formula  space group  functional  remark  mixing enthalpy with respect to Pmn21 Al₂NP and Pmn21 Al₂NAs [meV/atom]
Al4 As1 N2 P1  Cc  AM05  doubtful: it includes the strain energy of another functional's geometry  3.437